Computed values

the gas-phase reaction Pt(guan)2 → Pt(guan) + guan (guan: N,N'-diisopropyl-2-dimethylamidoguanidinato) was studied in PBE0-D3(BJ), where its shortest Pt-N distance to the leaving ligand in the reactant equals 2.053 Å, its longest Pt-N distance to the leaving ligand in the reactant equals 2.070 Å, its total Wiberg-Mayer bond order to the leaving ligand equals 0.91, its Bader charge on the leaving ligand in the reactant equals -0.35 e and its electronic dissociation energy to unrelaxed fragments equals 564 kJ/mol.